First-principles data

We ran DFT-PBE on a (100)-oriented surface of Ga₂BAs₃ (Imm2) (3.8 Å thick) and found that its ionization potential is 5.19 eV. We ran DFT-r2SCAN on a (112̄0)-oriented surface of Sn₄PbS₃Te₂ (R3m) (4.3 Å thick) and found that its ionization potential is 4.85 eV. We ran PBE+D3(BJ) on a sheet of CdSnS2 (R3m) (3 layers) (remark: doubtful) and found that its ionization potential is 4.53 eV. When a (0001)-oriented surface of ilmenite-type LiTaO₃ (R3̄) (19.3 Å thick) is calculated with DFT-PBEsol, the ionization potential is 6.76 eV. We ran PW91 on a (010)-oriented surface of GaAlS₃ (C2/m) (3.6 Å thick) and found that its ionization potential is 5.52 eV. When a sheet of As4Te3Se3 is calculated with RPBE+D3 (remark: doubtful), the ionization potential is 4.52 eV. When an isolated sheet of BiSbSe₃ (R3m) (2-layer) is calculated with DFT-r2SCAN (remark: doubtful), the ionization potential is 5.44 eV. When a (010)-oriented surface of orthorhombic Cd₂SnO₄ (5.0 Å thick) is calculated with DFT (LDA), the ionization potential is 5.96 eV. We ran r2SCAN+D3(BJ) on an isolated sheet of BiSb₃Se₂Te₄ (Cm) (3-layer) (remark: doubtful) and found that its ionization potential is 4.75 eV. When an isolated sheet of Sn₂S₃Se (Pmc2₁) (2-layer) is calculated with HSE06@PBE (remark: doubtful), the ionization potential is 6.61 eV. We ran DFT (LDA) on a (112̄0)-oriented surface of InAlAsSb (P3m1) (8.6 Å thick) and found that its ionization potential is 5.13 eV. When a (110)-oriented film of InSb (film thickness ~9 Å) is calculated with DFT-HSE06, the ionization potential is 4.96 eV.